Co2Ni in I41/amd was studied in HSE06 (remark: doubtful: it includes the strain energy of another functional's geometry), where its formation energy equals -0.04 eV/atom. Within r²SCAN, In2Ag4Cu2Au in Cm, No. 8 is found to have a formation energy of -0.01 eV/atom. NiSrAs2 in Cmcm, No. 63 was studied in r²SCAN, where its formation energy equals -0.82 eV/atom. Within HSE06+D3(BJ), Pb3In4GeTe4 in Pm, No. 6 (remark: doubtful: it includes the strain energy of another functional's geometry) is found to have a formation energy of -0.08 eV/atom. Pb3S2Se in Immm was studied in SG4 (remark: doubtful: it includes the strain energy of another functional's geometry), where its formation energy equals -0.49 eV/atom. Pd2PtHf in Cmcm, No. 63 was studied in LDA (remark: doubtful: it includes the strain energy of another functional's geometry), where its formation energy equals -0.98 eV/atom. SmB2C2 in P4/mbm, No. 127 was studied in vdW-DF2 (remark: doubtful: it includes the strain energy of another functional's geometry), where its formation energy equals -0.52 eV/atom. ordered Mg1.5Cd0.5Hf2Pt3 in Pm, No. 6 was studied in r²SCAN, where its formation energy equals -0.91 eV/atom. Within r2SCAN+SOC, Ru5WSc4 in P4/mmm, No. 123 (remark: doubtful: it includes the strain energy of another functional's geometry) is found to have a formation energy of -0.50 eV/atom. Within r2SCAN+rVV10+SOC, Ti2Hf2N3 in C2/m, No. 12 is found to have a formation energy of -1.82 eV/atom. Ru3Ga2Al in Cmmm was studied in BLYP (remark: doubtful: it includes the strain energy of another functional's geometry), where its formation energy equals -0.23 eV/atom. Within r²SCAN, fergusonite lutetium orthoniobate is found to have a formation energy of -3.48 eV/atom. Ag4Pt2Cu3 in Fmm2, No. 42 was studied in PBEsol, where its formation energy equals 0.03 eV/atom. ordered Cd0.125Zn0.875S0.75Te0.25 in P3m1, No. 156 was studied in SevenNet-0+D3(BJ) (machine-learned potential), where its formation energy equals -0.67 eV/atom. SnZr2Pb3O9 in Cm, No. 8 was studied in MACE-MPA-0 (machine-learned potential), where its formation energy equals -2.25 eV/atom. Within mBEEF, radium difluoride (RaF2) in Fm-3m, No. 225 (remark: doubtful: it includes the strain energy of another functional's geometry) is found to have a formation energy of -4.10 eV/atom.